First-principles data

Formula, Symmetry, System, Theory, Remark, Result
In1 Li2 Mg1(110), "Fm-3m, #225", 9.4 Å thick, rMS-RPBEl, -, density of states within about 0.2 eV of the Fermi level 0.451 states/eV per atom
ZrRhAs, P-62m, "(10-10) surface, 5.7 Å film", HSE06, "doubtful: the cells may differ in a second way, such as a distortion that only some of them made, so their differences needn't come from the stated change", density of states within about 0.2 eV of the Fermi level 0.620 states/eV per atom
Co1 Ge2 Ru1 Y1, "I-4m2, #119", -, HSE06, -, density of states within about 0.2 eV of the Fermi level 0.318 states/eV per atom
TiMo2Al2, -, "(100) film, about 10 Å thick (on the ordered crystal's own axes)", HISS, -, density of states within about 0.2 eV of the Fermi level 0.372 states/eV per atom
Pt7 Si2 Zr1(100), "I4/mmm, #139", 6.0 Å thick, PBEsol, -, density of states within about 0.2 eV of the Fermi level 0.603 states/eV per atom
La2AlSi, Pmc21, "(010) surface, 18.2 Å film", r2SCAN, -, density of states within about 0.2 eV of the Fermi level 0.994 states/eV per atom
Cu1 Se1 Y2(100), "Cmcm, #63", 3.9 Å thick, HSE06, -, density of states within about 0.2 eV of the Fermi level 0.851 states/eV per atom
B4 Ru1 U1(010), "Cmmm, #65", 4.7 Å thick, r2SCAN, -, density of states within about 0.2 eV of the Fermi level 0.860 states/eV per atom
Ag5 Ba1 Ga2(010), "Immm, #71", 11.3 Å thick, BEEF-vdW, doubtful, density of states within about 0.2 eV of the Fermi level 0.546 states/eV per atom
Ge2 La1 Mg1 Rh1(100), "I-4m2, #119", 6.2 Å thick, EV93, -, density of states within about 0.2 eV of the Fermi level 0.719 states/eV per atom
Nb3MoCN2, Immm, "(100) surface, 6.5 Å film", HSE06, -, density of states within about 0.2 eV of the Fermi level 0.375 states/eV per atom
C2 Hf3 N1(10-10), "P-3m1, #164", 8.4 Å thick, PBEsol, -, density of states within about 0.2 eV of the Fermi level 0.526 states/eV per atom
Ag4 Cu1 Mg5(110), "P4/mmm, #123", 9.1 Å thick, HSE12s, -, density of states within about 0.2 eV of the Fermi level 0.340 states/eV per atom
FeCo2B, Pnma, "(010) surface, 16.3 Å film", HISS, -, density of states within about 0.2 eV of the Fermi level 0.198 states/eV per atom; spin polarisation near the Fermi level 0.90 %
Ni7In3, C2/m, "(010) surface, 7.6 Å film", HSE06, -, density of states within about 0.2 eV of the Fermi level 0.508 states/eV per atom
O1 Sc2 Zr1, "P63/mmc, #194", -, LDA, -, density of states within about 0.2 eV of the Fermi level 0.810 states/eV per atom